interstitial F in amorphous In-Ga-Zn oxide (In:Ga:Zn = 1:1:4), Fermi level at the conduction band minimum, against ½F2 by HISS (remark: a learned potential made the glass; not checked against measurements) → standard deviation of the defect formation energy across sites (q = -1) 0.18 eV
Cu (copper) (Fm-3m), vacancy-mediated jump of one Rh solute atom into an adjacent vacant Cu site, d = 2.53 Å, Δ(x, y, z) = (0, 0.5, 0.5) in fractional coordinates by r2SCAN + a wind-force scattering model (remark: this method missed its lab check) → electron-wind coefficient K = Z*_wind ρ for current along the jump (negative for a push along the electron flow) -347 μΩ-cm
AlN(0001) (initially 0.75 ML NH2 + 0.25 ML NH3 filling the Al top sites) with 9.0 Br atoms per nm² in place of NH2, reaction NH2(surface) + 1/2 Br2(g) → Br(surface) + 1/2 N2(g) + H2(g), surface area of 1.00 nm² per cell by HSE06//r2SCAN+rVV10 (remark: not checked against measurements; a rebuilt layer, which a real surface needn't reach; the polar slab has an unscreened field) → avg. reaction energy, zero to current coverage 0.13 eV
rutile TiO2, (101) film strained 25% of the way to the lattice of RuO2, space group P21/c, the ideal rutile cell's axes, single domain at 0 K and fixed strain by GGA-PBEsol (remark: the same calculation in r2SCAN+rVV10 missed its lab check; functionals disagree over twofold along one direction; its symmetry isn't settled; undoped rutile TiO2 comes out much too soft) → orientationally averaged static dielectric constant 590, static ε_r perpendicular to the film surface 940, zero-frequency relative permittivity along a 412, static permittivity ε_b 333, total (ionic + electronic) dielectric constant in the c direction 1030